Computed values

Task: estimate the r2SCAN result for a sheet of ZnSn₂O₃ in Pmmn (1 ML).
Answer: electron affinity χ 2.5 eV

Task: estimate the LDA result for the (001) surface of Cd3O2Cl2 in P21/c (14.9 Å film).
Answer: electron affinity χ 4.9 eV